Calculated properties

| crystal | space group | case | theory | remark | substitutional energy [eV] |
|---|---|---|---|---|---|
| In3Te4 | R-3m | Cd substituting for In (site 1 of 2), 1 in 12 | DFT-r2SCAN | doubtful: it includes the strain energy of another functional's geometry | 0.02 |
| MoAl$_4$ | Cm | cadmium on the molybdenum site (Cd$_{Mo}$) (10-fold site), 1-in-6 replacement | PET-OMAD-S (machine-learned potential) | - | 2.29 |
| WPt$_3$ | P6$_3$/mmc | tantalum on the tungsten site (Ta$_{W}$), 1-in-6 replacement | DFT-r2SCAN | - | -2.16 |
| MgZn$_7$S$_5$Te$_3$ | Cm | aluminum on the zinc site (Al$_{Zn}$) (site 4 of 7), 1-in-14 replacement | DFT-PBEsol | - | 0.81 |
| GaS | R-3m | palladium on the sulfur site (Pd$_{S}$), 1-in-14 replacement | r2SCAN+D3(BJ) | - | 2.16 |
| Nb$_5$Se$_4$ | I4/m | hafnium on the niobium site (Hf$_{Nb}$) (12-fold site), 1-in-15 replacement | MACE-MPA-0 (machine-learned potential) | - | -0.21 |
| CaMgNi2In4 | Amm2 | Zr substituting for Ca, 1 in 4 | DFT-HSE06 | - | 0.42 |
| KLa$_2$TaO$_6$ | R3 | strontium on the potassium site (Sr$_{K}$), 1-in-4 replacement | r2SCAN+D3(BJ) | doubtful: the cells may differ in a second way, such as a distortion that only some of them made, so their differences needn't come from the stated change | -1.31 |
| Cu$_5$Al$_4$ | I4/mmm | palladium on the copper site (Pd$_{Cu}$) (next to 4 Al and 8 Cu), 1-in-15 replacement | DFT-PBEsol | - | -1.27 |
| Sr$_3$Au$_9$Ag$_2$ | C2/m | gallium on the gold site (Ga$_{Au}$) (8-fold site), 1-in-18 replacement | PET-OMat-S (machine-learned potential) | - | -0.22 |
| CrRh$_3$ | Pm-3m | iron on the chromium site (Fe$_{Cr}$), 1-in-8 replacement | DFT-r2SCAN | - | 0.31 |
| Zr$_4$NbNi$_5$Sn$_5$ | R3m | germanium on the tin site (Ge$_{Sn}$) (site 5 of 5), 1-in-15 replacement | DFT-HSE06 | - | -0.16 |
| HfPd2Cu | Pmmn | Nb substituting for Hf, 1 in 8 | MS-B86bl | doubtful: it includes the strain energy of another functional's geometry | 1.25 |
| InAsS$_4$ | I-4 | phosphorus on the arsenic site (P$_{As}$), 1-in-5 replacement | DFT-PBEsol | - | -1.13 |
| Pt$_3$Ni$_2$CuAl$_6$ | P2/m | gold on the nickel site (Au$_{Ni}$), 1-in-4 replacement | DFT-PBEsol | - | 0.72 |
| Pt2Ge | P31m | Na substituting for Ge (site 1 of 2), 1 in 9 | PET-OMat-S (machine-learned potential) | - | 1.72 |
| Y4RuIr | C2/c | Ta substituting for Y (12-fold site), 1 in 16 | SCAN+rVV10 | doubtful: it includes the strain energy of another functional's geometry | 1.21 |
| Hf$_2$Ni$_2$AlSb | Fdd2 | zirconium on the hafnium site (Zr$_{Hf}$), 1-in-8 replacement | DFT-PBEsol | - | -0.18 |
| ZnIn$_6$SiN$_8$ | P-42m | antimony on the silicon site (Sb$_{Si}$), 1-in-4 replacement | r2SCAN+rVV10 | doubtful: it includes the strain energy of another functional's geometry | 4.21 |
| BiSbAs2 | R3m | Mg substituting for Sb, 1 in 7 | HSE06+D3(BJ) | - | -0.85 |
| alpha-RbN$_3$ | - | cesium on the rubidium site (Cs$_{Rb}$), 1-in-8 replacement | SevenNet-l3i5+D3(BJ) (machine-learned potential) | - | 0.01 |
| In$_2$Te$_3$ | Cm | antimony on the tellurium site (Sb$_{Te}$) (3-fold site), 1-in-21 replacement | DFT-PBEsol | - | 0.70 |
| Ca$_3$Pt$_7$Zn$_2$ | C2/m | aluminum on the zinc site (Al$_{Zn}$), 1-in-6 replacement | DFT-PBEsol | - | -0.97 |
| Sn$_3$SeTe$_2$ | P-3m1 | arsenic on the selenium site (As$_{Se}$), 1-in-4 replacement | WC | doubtful: it includes the strain energy of another functional's geometry | 0.84 |